[DFT-r2SCAN] GaAlBiAs (I2_12_12_1) (remark: doubtful: it includes the strain energy of another functional's geometry): E_form = -0.24 eV atom⁻¹
[LAK] Ba3Pd6P3Sb2As (Cm) (remark: doubtful: it includes the strain energy of another functional's geometry): E_form = -0.72 eV atom⁻¹
[PET-OMAD-S (machine-learned potential)] anyuiite (AuPb2): E_form = -0.07 eV atom⁻¹; vs expt.: formation enthalpy = -1.5 kcal/mol (298 K)
[PBE+D3(BJ)] Bi3SbSeTe5 (Cm): E_form = -0.22 eV atom⁻¹
[DFT-r2SCAN] ordered Ni2Ge0.5Si0.5 (Pmn2_1): E_form = -0.39 eV atom⁻¹
[DFT-r2SCAN] Nb2Mo2Se3S3 (Pm): E_form = -0.91 eV atom⁻¹
[DFT (LDA)] HfPdSi (Pnma) (remark: doubtful: it includes the strain energy of another functional's geometry): E_form = -1.03 eV atom⁻¹
[DFT-PBE] SnGeS3Se (C2/m): E_form = -0.34 eV atom⁻¹
[PET-OMAD-S+D3(BJ) (machine-learned potential)] SnPt2S6 (C2/m) (remark: doubtful: it relaxed to a cell whose proportions differ from the given one's by over 8%): E_form = -0.54 eV atom⁻¹
[PET-OMAD-S (machine-learned potential)] Ti2Te2P (R-3m) (remark: doubtful: it includes the strain energy of another functional's geometry): E_form = -0.96 eV atom⁻¹
[DFT-r2SCAN] Hf3ZrSe5S3, sheet: E_form = -1.65 eV atom⁻¹
[DFT-PBEsol] LaMnSi2 (Cmcm): E_form = -0.65 eV atom⁻¹
[DFT (LDA)] Ba3ZrTiSnO9 (Amm2) (remark: doubtful: it includes the strain energy of another functional's geometry): E_form = -3.26 eV atom⁻¹
[DFT-PBE] Zr4PtPd3Si4 (Pm): E_form = -1.06 eV atom⁻¹
[rev-vdW-DF2] AlB2-type lutetium diboride (P6/mmm): E_form = -0.76 eV atom⁻¹
[PET-OMat-S (machine-learned potential)] 1T-chromium ditelluride (P-3m1) (remark: doubtful: it includes the strain energy of another functional's geometry): E_form = -0.19 eV atom⁻¹